1. Pt2NbZn (space group P4/mmm): PET-OMAD-S (machine-learned potential) bulk modulus 199 GPa
2. ordered Al0.5In0.5N (space group Pmn21): DFT-PBEsol bulk modulus 163 GPa
3. NbPtZn (space group Cmcm): DFT-PBEsol bulk modulus 199 GPa
4. Cu2Pt2La (space group P4/mmm): DFT-PBEsol bulk modulus 132 GPa
5. BiMg2CaAs (space group P3m1): PET-OMAD-S (machine-learned potential) bulk modulus 42 GPa
6. B7NP6 (space group I-4m2): DFT-PBEsol bulk modulus 182 GPa
7. Na3SeO4F (space group P-43m): SevenNet-0 (machine-learned potential) bulk modulus 39 GPa
8. Al6Ga3Zr2Hf (space group Fmmm): DFT-PBEsol bulk modulus 112 GPa
9. RhSi2 (space group Fm-3m): DFT-PBEsol bulk modulus 173 GPa
10. Zn2Nb (space group P6/mmm): hybrid DFT (HSE06) bulk modulus 141 GPa
11. PtNiAs2 (space group P-3m1): DFT-PBEsol bulk modulus 156 GPa
12. ordered YTa0.5Nb0.5O4 (space group C2): DFT (r2SCAN) bulk modulus 159 GPa
13. SnZnTi2 (space group P4/mmm): hybrid DFT (HSE06) bulk modulus 117 GPa
14. CuBeP (space group P63mc): SevenNet-l3i5 (machine-learned potential) bulk modulus 86 GPa
15. Ta10CoIr (space group C2/m): PET-OMat-S (machine-learned potential) bulk modulus 206 GPa
16. RuY (space group Pm-3m): hybrid DFT (HSE06) bulk modulus 120 GPa